{"formula": "monoclinic NiCa2TeO6", "sg": "No. 14", "xc": "HSE06", "computed bandgap [eV]": 4.2}
{"formula": "tetragonal ZnBaSbF", "sg": "No. 129", "xc": "HSE06", "computed bandgap [eV]": 0.1}